formula	space group	system	method	result	experiment
Cr3MgS4	C2/c	-	r²SCAN	computed band gap Eg 0.16 eV	-
AgF6Ti	P-1	kelvin: 600	PBEsol+DMFT on the frontier bands at 600 K, paramagnetic	paramagnetic DMFT energy gap in a low-energy model of the frontier bands 3.0 eV; screened local moment along a single axis in paramagnetic frontier-band DMFT 1 Bohr magnetons; instantaneous m_loc along one axis (DMFT, frontier bands) 1 Bohr magnetons	-
B12Hf	Fm-3m	-	GGA-PBE	heat of formation -0.19 eV per atom	-
BaI3Li	Imma	-	r2SCAN+rVV10	cell volume per atom 36.8 Å³ per atom	-
LiClO4	I-4	-	HSE	computed band gap Eg 8.30 eV	-
BiLi5O4	P-1	-	r²SCAN	heat of formation -1.81 eV per atom	-
α-CdO4S	-	-	HSE	heat of formation -1.44 eV per atom	formation enthalpy = -926.17 kJ/mol (298 K)
BCe2Os6	Fm-3m	-	r²SCAN	cell volume per atom 15.6 Å³ per atom	-
Mo5Ge3	I4/mcm	-	r²SCAN	bulk modulus K 231 GPa	-
BBe3N3	P63/m	-	r²SCAN	cell volume per atom 8.1 Å³ per atom	-
H2Mg2O3	P-3m1	-	r2SCAN+D3	heat of formation -2.20 eV per atom	-
Ni3ReSiV	R3m	-	r²SCAN	cell volume per atom 11.5 Å³ per atom	-
CsI3Sr	Cmcm	-	a fit to the RPA's screening (on r2SCAN's bands)	screening wave vector 1.15 Å⁻¹	-
Fe2(AsO4)(PO4)	C2	-	r2SCAN+U	heat of formation -1.83 eV per atom	-
La2FeAlO6	Cmmm	-	r2SCAN+U	largest atom-resolved magnetic moment 3.89 Bohr magnetons; μ0M 0.00 T; E(lowest non-FM order) − E(FM) -186 meV per magnetic atom	-
Br12Se2W3	C2/m	-	r2SCAN+rVV10	heat of formation -0.55 eV per atom	-
Ba2FeO6Ru	P63mc	-	r²SCAN	heat of formation -2.20 eV per atom	-
ScPd2Zn	Fm-3m	-	r²SCAN	cell volume per atom 15.8 Å³ per atom	-
AgF6Ir	P42/mcm	-	r²SCAN	mass density 6.17 g/cm^3; energy relative to competing phases 12 meV per atom; cohesive energy 3.50 eV per atom	-
HNaS	P21/m	gap: HSE06, wavelength: 589, thickness: 500	r2SCAN+rVV10	computed EP at the smallest direct gap 3.14 eV	-
BeH3BO4	P1	-	r2SCAN+rVV10	heat of formation -1.91 eV per atom	-
Cl6LuY	P312	-	r2SCAN0	computed minimum direct band gap 7.57 eV; mass density 3.12 g/cm^3	-
CsCdAuS2	Cccm	-	r2SCAN+rVV10	heat of formation -0.87 eV per atom	-
Ag3KS3Zn	P-6c2	-	r2SCAN+rVV10	cell volume per atom 22.6 Å³ per atom	-